Computed values

[rVV10] orthorhombic InScS3 [#36], isolated sheet, 2-layer-thick film: E_vac − E_VBM = 6.49 eV
[HSEsol] CuClI [P-1], (100) surface, 12.0 Å film (remark: doubtful: it includes the strain energy of another functional's geometry): surface formation energy = 0.35 J/m²
[PET-OMat-S (machine-learned potential)] orthorhombic Y2LaMg2(001) [#63], 5.5 Å thick film: surface formation energy = 0.77 J/m²
[SevenNet-0 (machine-learned potential)] cubic GaCr4AuS8 [#216], Au-site Cd (Cd_{Au}), 1/4 substitution (remark: not the ground state): substitution energy E_sub = -0.81 eV
[r²SCAN+SOC] monoclinic Sc5GeSe5(100) [#12], 17.1 Å thick film: work function φ = 3.72 eV
[DFT (LDA)] BaAgGaGe2 [I-4m2], (100) surface, 4.6 Å film: surface formation energy = 0.92 J/m²
[r²SCAN+rVV10] CdI2-type SnSe2, Sn-site Zn (Zn_{Sn}), 1/9 substitution: substitution energy E_sub = 1.57 eV
[rVV10] monoclinic SnW2S5Te [#8]: Hill shear modulus = 15.17 GPa, modulus of elasticity (Hill average) = 39.03 GPa, Poisson's ratio (Voigt–Reuss–Hill average) = 0.286
[PET-OMAD-S (machine-learned potential)] tetragonal NbTi4CN4(001) [#139], 10.6 Å thick film: surface formation energy = 1.46 J/m²
[N12-SX] rhombohedral Cu3Sr(11-20) [#166], 4.2 Å thick film: work function φ = 3.28 eV
[DFT-PBEsol] GaV2C MAX phase, Ga-site Nb (Nb_{Ga}), 1/8 substitution: mean density of states in a window of roughly ±0.4 eV centred on EF = 0.552 states/eV per atom
[DFT-HSE06] HfV2Ga4 [I4/mmm], neutral V-on-Hf antisite, 28-atom cell: mean density of states in a window of roughly ±0.4 eV centred on EF = 0.304 states/eV per atom, spin polarization P close to the Fermi level = 8.01 %, net spin magnetic moment per cell = 1.191 μB, largest single-site spin moment (m_max) = 2.670 μB